First-principles data

Formula & Symmetry & System & Functional & Remark & Result \\
\hline
Pt₅Se₈Te₂ & P3̄m1, No. 164 & S-for-Se substitution (S_Se) (site 3 of 4), 1 out of 24 & r2SCAN+D3(BJ) & - & density of states within about 0.4 eV of the Fermi level 0.272 states/eV per atom \\
Ag₄HfSc & P4/mmm, No. 123 & - & r2SCAN & - & lattice constant a 3.532 Å; lattice constant c 8.873 Å \\
LaYGe3 & Cmcm & (001) surface, 8.0 Å film & HISS & - & calculated band gap 0.00 eV \\
Mn3SiGe & R-3m & - & PBEsol+DMFT & - & largest lasting moment of a d shell in the paramagnet 1.994 μB; largest instantaneous moment of a d shell 2.681 μB \\
ZrY₂O₅ & C2/c, No. 15 & neutral vacancy on the Zr sublattice (V_Zr), 32-atom simulation cell, with respect to the elemental phases & HSE06 & doubtful: it includes the strain energy of another functional's geometry & defect formation energy 16.21 eV \\
GaZr₂Y & Cmcm, No. 63 & (010) facet, 10.3 Å thick film & HSE06 & doubtful: it includes the strain energy of another functional's geometry & surface energy 0.87 J/m² \\
AuTi₆As₂ & P31m, No. 157 & neutral Ti-on-As antisite (Ti_As), 27 atoms per supercell & r2SCAN & - & density of states within about 0.4 eV of the Fermi level 0.885 states/eV per atom \\
NiCo₂Ru & P4/mmm, No. 123 & Au-for-Ru substitution (Au_Ru), x_Au = 12.5% & r2SCAN & - & density of states within about 0.4 eV of the Fermi level 0.883 states/eV per atom; spin polarisation near the Fermi level -34.70 %; net spin moment of the cell 46.7 μB; largest spin moment on one atom 2.057 μB \\
LaH₆P₃O₁₂ & P3, No. 143 & Si-for-P substitution (Si_P), 1 out of 9 & HSE06 & - & substitution energy 1.23 eV \\
PtSe & P4₂/m, No. 84 & neutral interstitial Pt (Ptᵢ), 32-atom supercell, Pt-rich conditions & SevenNet-l3i5 (machine-learned potential) & - & defect formation energy 2.56 eV \\
AgIr₂Mg₃ & P4/mmm, No. 123 & (110) facet, 4.5 Å thick film & r2SCAN+rVV10 & - & surface energy 1.60 J/m² \\
TlO4Br & Pnma & (001) surface, 11.4 Å film & sX-LDA & - & electron affinity 3.80 eV \\